Simulation summary

## gas-phase dissociative electron attachment e⁻ + Ni(dmap) → Ni + dmap⁻, dmap: 1-dimethylamino-2-propoxo
B2GP-PLYP-D3(BJ)//ωB97X-D3(BJ) results
remark: not checked against measurements; the double hybrid and the other functionals disagree; spin-contaminated; an electronic state is unsure
thermodynamic threshold energy at 0 K: 0.90 eV

## the gas-phase dissociative electron attachment e⁻ + FeO(OH)2 → Fe(OH)2 + O⁻
r2SCAN-D4//ωB97X-D3(BJ) results
remark: not checked against measurements; the double hybrid and the other functionals disagree
thermodynamic threshold energy at 0 K: 2.39 eV

## dissociative (e,2e) reaction of gas-phase AlH₂Cl leading to neutral AlH₂ and the Cl⁺ ion
ωB97M-V//ωB97X-D3(BJ) results
remark: not checked against measurements
thermodynamic threshold energy at 0 K: 18.20 eV

## gas-phase ion-pair formation e⁻ + AsHMe2 → AsHMe⁺ + CH3⁻ + e⁻
ωB97M-V//ωB97X-D3(BJ) results
remark: not checked against measurements
thermodynamic threshold energy at 0 K: 11.07 eV